{"compound": "LiNd2BiO6", "space_group": "P21/c", "method": "DFT (r2SCAN)", "mass that the first step gives off as O2 [%]": 1.3}
{"compound": "Cr1 Cs2 O4 Rb1", "space_group": "P2₁, #4", "method": "r2SCAN+U", "mass that the first step gives off as O2 [%]": 1.4}
{"compound": "Ba1 K2 O4", "space_group": "C2/m, #12", "method": "DFT (r2SCAN)", "mass that the first step gives off as O2 [%]": 5.7}
{"compound": "Eu1 O6 Sr1 Zr2", "space_group": "Cmmm, #65", "method": "DFT (r2SCAN)", "mass that the first step gives off as O2 [%]": 5.1}
{"compound": "La2 Ni1 O6 Sc1", "space_group": "P2₁/c, #14", "method": "DFT (r2SCAN)", "mass that the first step gives off as O2 [%]": 1.7}
{"compound": "Fe1 Nd1 O4 Sr1", "space_group": "Cmcm, #63", "method": "r2SCAN+U", "mass that the first step gives off as O2 [%]": 2.3}
{"compound": "Ba2 F1 O3 Tl1", "space_group": "P4/nmm, #129", "method": "DFT (r2SCAN)", "mass that the first step gives off as O2 [%]": 2.9}
{"compound": "strontium plumbate", "space_group": "R-3, #148", "method": "DFT (r2SCAN)", "mass that the first step gives off as O2 [%]": 2.3}
{"compound": "CsKO2", "space_group": "P-62m", "method": "DFT (r2SCAN)", "mass that the first step gives off as O2 [%]": 3.9}
{"compound": "Ag1 O2 Rb2", "space_group": "Immm, #71", "method": "DFT (r2SCAN)", "mass that the first step gives off as O2 [%]": 2.6}
{"compound": "Ba2 Mn1 Nb1 O6", "space_group": "I4/mmm, #139", "method": "DFT (r2SCAN)", "mass that the first step gives off as O2 [%]": 1.5}
{"compound": "Gd2CrO6", "space_group": "I-42m", "method": "DFT (r2SCAN)", "mass that the first step gives off as O2 [%]": 5.2}